Computed values

amorphous SiO2 with one OH group to six Si (modelled as Si36O75H6), one N2 molecule, at one cell's bottleneck, in a ring of 10 Si and 10 O atoms, centred 2.31 Å from the nearest atom of the undisturbed glass, closest contact N to O 2.62 Å, at the transition state
functional: r2SCAN+rVV10
remark: the glass is a bond-switching model; the top is approximate, as no saddle converged
sum of the net Bader charges of the molecule's atoms: -0.01 e
intramolecular bond length: 1.112 angstrom
greatest distance moved by any atom of the glass: 0.66 angstrom
host strain energy: 0.26 eV

organosilicate glass (SiCOH) with CH3/Si = 1 (Si22C22O33H66 model), one triplet O2 molecule, lowest-energy interstitial site of one cell, centre 1.1 Å from the nearest pristine host atom, shortest contact with the host O···H 2.60 Å, static configuration
functional: r2SCAN+rVV10
remark: the glass is a bond-switching model; the search can miss sites where the gas takes an electron or reacts
sum of the net Bader charges of the molecule's atoms: -0.02 e
retained fraction of the free molecule's spin moment, m/m_free: 0.99
intramolecular bond length: 1.223 angstrom
greatest distance moved by any atom of the glass: 3.23 angstrom
host strain energy: 0.03 eV

Nb2O5 (amorphous), one H2 molecule, lowest-energy interstitial site of one cell, centre 2.79 Å from the nearest pristine host atom, shortest contact with the host H···O 2.54 Å, static configuration
functional: r2SCAN+rVV10
remark: a learned potential made the glass
sum of the net Bader charges of the molecule's atoms: 0.00 e
intramolecular bond length: 0.747 angstrom
greatest distance moved by any atom of the glass: 0.05 angstrom
host strain energy: 0.01 eV

borophosphosilicate glass with a 3:2:14 molar ratio of boron to phosphorus to silicon (model composition Si28B6P4O75), one NO molecule, at the saddle point in the ring of 4 Si, 1 B, 2 P and 7 O atoms forming one cell's bottleneck, centered 1.88 Å from the closest atom of the undeformed glass, with a closest contact of 2.33 Å between N and O
functional: r2SCAN+rVV10
remark: the glass is a bond-switching model; the search can miss sites where the gas takes an electron or reacts
sum of the net Bader charges of the molecule's atoms: -0.07 e
retained fraction of the free molecule's spin moment, m/m_free: 0.95
intramolecular bond length: 1.169 angstrom
greatest distance moved by any atom of the glass: 0.68 angstrom
host strain energy: 0.60 eV

amorphous SiO2 of ordinary density, built by bond switching, one H2 molecule, at one cell's lowest site, centred 2.81 Å from the nearest atom of the undisturbed glass, closest contact H to O 2.57 Å, at rest
functional: r2SCAN+rVV10
remark: the glass is a bond-switching model
sum of the net Bader charges of the molecule's atoms: 0.00 e
intramolecular bond length: 0.746 angstrom
greatest distance moved by any atom of the glass: 0.04 angstrom
host strain energy: 0.00 eV

organosilicate glass (SiCOH) in porous form (methyl:Si = 2:3, cell formula Si27C18O45H54), one triplet O2 molecule, at the TS, bottleneck of one cell, d(center–nearest atom) = 3 Å in the unperturbed host, guest–host d_min = 2.84 Å for O···H
functional: r2SCAN+rVV10
remark: the glass is a bond-switching model; the search can miss sites where the gas takes an electron or reacts; a lower path may be missing; the top is approximate, as no saddle converged
sum of the net Bader charges of the molecule's atoms: -0.01 e
retained fraction of the free molecule's spin moment, m/m_free: 1
intramolecular bond length: 1.224 angstrom
greatest distance moved by any atom of the glass: 0.15 angstrom
host strain energy: 0.00 eV

amorphous organosilicate dielectric (SiCOH) with a CH2 bridge fraction of 0.25 (model composition Si32C16O48H32), one Cl2 molecule, lowest-energy interstitial site of one cell, centre 2.84 Å from the nearest pristine host atom, shortest contact with the host Cl···O 2.66 Å, static configuration
functional: r2SCAN+rVV10
remark: the glass is a bond-switching model; for the intact gas, which may also react with the glass
sum of the net Bader charges of the molecule's atoms: -0.04 e
intramolecular bond length: 1.997 angstrom
greatest distance moved by any atom of the glass: 0.29 angstrom
host strain energy: 0.04 eV

amorphous SiN:H containing 20 at.% hydrogen (modeled as Si44N62H26), one triplet O2 molecule, transition state at the bottleneck of one cell, ring of 9 Si and 9 N atoms, centered 1.79 Å from the nearest atom of the unperturbed glass, shortest contact O–H 1.99 Å
functional: r2SCAN+rVV10
remark: the glass is a bond-switching model; the search can miss sites where the gas takes an electron or reacts; for the intact gas, which may also react with the glass
sum of the net Bader charges of the molecule's atoms: -0.18 e
retained fraction of the free molecule's spin moment, m/m_free: 0.92
intramolecular bond length: 1.239 angstrom
greatest distance moved by any atom of the glass: 0.71 angstrom
host strain energy: 0.21 eV

a-C:H with 36 at.% H (modeled as C96H54), one H2 molecule, in one cell's bottleneck (nearest atom of the empty glass 1.87 Å from its center), at the TS, where the tightest contact is H···H at 1.81 Å
functional: r2SCAN+rVV10
remark: the glass is a bond-switching model
sum of the net Bader charges of the molecule's atoms: 0.00 e
intramolecular bond length: 0.740 angstrom
greatest distance moved by any atom of the glass: 0.13 angstrom
host strain energy: 0.04 eV

amorphous Si40C44H60 (SiC:H, [H] = 42 at.%), one HF molecule, in one cell's bottleneck (nearest atom of the empty glass 1.13 Å from its center), at the TS, where the tightest contact is H···H at 1.68 Å
functional: r2SCAN+rVV10
remark: the glass is a bond-switching model
sum of the net Bader charges of the molecule's atoms: -0.05 e
intramolecular bond length: 0.945 angstrom
greatest distance moved by any atom of the glass: 1.02 angstrom
host strain energy: 0.59 eV

a-SiCN:H with 21 at.% H (modeled as Si46N32C26H28), one H2O molecule, lowest-energy interstitial site of one cell, centre 2.06 Å from the nearest pristine host atom, shortest contact with the host H···N 1.80 Å, static configuration
functional: r2SCAN+rVV10
remark: the glass is a bond-switching model; for the intact gas, which may also react with the glass
sum of the net Bader charges of the molecule's atoms: -0.04 e
length of the molecule's longest bond: 1.000 angstrom
greatest distance moved by any atom of the glass: 0.27 angstrom
host strain energy: 0.05 eV

amorphous HfAl2O5, one H2O molecule, at one cell's lowest site, centred 2.26 Å from the nearest atom of the undisturbed glass, closest contact H to O 1.36 Å, at rest
functional: r2SCAN+rVV10
remark: a learned potential made the glass; for the intact gas, which may also react with the glass
sum of the net Bader charges of the molecule's atoms: -0.08 e
length of the molecule's longest bond: 1.109 angstrom
greatest distance moved by any atom of the glass: 0.32 angstrom
host strain energy: 0.99 eV

glassy phosphosilicate network of composition Si32P4O74 with 0.125 P atoms per Si, one CH4 molecule, transition state at the bottleneck of one cell, in a ring of 9 Si, 1 P and 10 O atoms, centered 2.12 Å from the nearest atom of the unperturbed glass, shortest contact H–O 2.07 Å
functional: r2SCAN+rVV10
remark: the glass is a bond-switching model
sum of the net Bader charges of the molecule's atoms: 0.01 e
length of the molecule's longest bond: 1.089 angstrom
greatest distance moved by any atom of the glass: 0.71 angstrom
host strain energy: 0.75 eV

amorphous HfSiO4, one triplet O2 molecule, at one cell's bottleneck, in a ring of 1 Hf, 5 Si and 6 O atoms, centred 1.89 Å from the nearest atom of the undisturbed glass, closest contact O to O 2.37 Å, at the transition state
functional: r2SCAN+rVV10
remark: a learned potential made the glass; the search can miss sites where the gas takes an electron or reacts
sum of the net Bader charges of the molecule's atoms: -0.07 e
retained fraction of the free molecule's spin moment, m/m_free: 0.98
intramolecular bond length: 1.228 angstrom
greatest distance moved by any atom of the glass: 0.46 angstrom
host strain energy: 0.67 eV

a-SiCN:H with 39 at.% H (modeled as Si36N22C28H54), one NO molecule, saddle point at one cell's bottleneck, ring of 12 Si + 5 C + 7 N, center 1.37 Å from the closest atom of the pristine glass, closest contact d(O–H) = 2.02 Å
functional: r2SCAN+rVV10
remark: the glass is a bond-switching model; the search can miss sites where the gas takes an electron or reacts; the top is approximate, as no saddle converged
sum of the net Bader charges of the molecule's atoms: -0.10 e
retained fraction of the free molecule's spin moment, m/m_free: 0.96
intramolecular bond length: 1.170 angstrom
greatest distance moved by any atom of the glass: 1.12 angstrom
host strain energy: 0.66 eV

Si2N2O (amorphous), one H2 molecule, lowest-energy interstitial site of one cell, centre 2.46 Å from the nearest pristine host atom, shortest contact with the host H···O 2.21 Å, static configuration
functional: r2SCAN+rVV10
remark: a learned potential made the glass
sum of the net Bader charges of the molecule's atoms: 0.00 e
intramolecular bond length: 0.747 angstrom
greatest distance moved by any atom of the glass: 0.05 angstrom
host strain energy: 0.02 eV

a-SiBCN (8 at.% H, Si28B24N54C8H10 supercell), one N2 molecule, lowest-energy interstitial site of one cell, centre 2.71 Å from the nearest pristine host atom, shortest contact with the host N···H 2.45 Å, static configuration
functional: r2SCAN+rVV10
remark: the glass is a bond-switching model; for the intact gas, which may also react with the glass
sum of the net Bader charges of the molecule's atoms: -0.05 e
intramolecular bond length: 1.114 angstrom
greatest distance moved by any atom of the glass: 0.07 angstrom
host strain energy: 0.01 eV

Al2SiO5 (amorphous), one N2 molecule, at one cell's bottleneck, in a ring of 2 Al, 3 Si and 5 O atoms, centred 1.59 Å from the nearest atom of the undisturbed glass, closest contact N to Al 2.05 Å, at the transition state
functional: r2SCAN+rVV10
remark: a learned potential made the glass
sum of the net Bader charges of the molecule's atoms: -0.19 e
intramolecular bond length: 1.123 angstrom
greatest distance moved by any atom of the glass: 0.73 angstrom
host strain energy: 1.22 eV

a-SiOCN (11 at.% H, Si40O40N18C10H14 supercell), one H2 molecule, energetically preferred site in one glass model, centered 2.45 Å from the nearest atom of the unperturbed network, closest approach H–H at 2.42 Å, guest at rest
functional: r2SCAN+rVV10
remark: the glass is a bond-switching model
sum of the net Bader charges of the molecule's atoms: 0.00 e
intramolecular bond length: 0.747 angstrom
greatest distance moved by any atom of the glass: 0.02 angstrom
host strain energy: 0.00 eV

hydrogen-free a-SiOC containing 9 at.% carbon (Si42C10O64 cell), one HCl molecule, lowest-energy interstitial site of one cell, centre 3.26 Å from the nearest pristine host atom, shortest contact with the host H···O 2.03 Å, static configuration
functional: r2SCAN+rVV10
remark: the glass is a bond-switching model; for the intact gas, which may also react with the glass
sum of the net Bader charges of the molecule's atoms: 0.00 e
intramolecular bond length: 1.291 angstrom
greatest distance moved by any atom of the glass: 0.03 angstrom
host strain energy: 0.02 eV

amorphous hydrogenated silicon with 10 at.% hydrogen content (simulated as H12Si108), one H2O molecule, at one cell's bottleneck, in a ring of 10 Si atoms, centred 1.92 Å from the nearest atom of the undisturbed glass, closest contact O to Si 1.86 Å, at the transition state
functional: r2SCAN+rVV10
remark: a learned potential made the glass; for the intact gas, which may also react with the glass; the gas is partly an ion, which semilocal DFT favours; a lower path may be missing
sum of the net Bader charges of the molecule's atoms: -0.36 e
length of the molecule's longest bond: 1.016 angstrom
greatest distance moved by any atom of the glass: 0.50 angstrom
host strain energy: 1.12 eV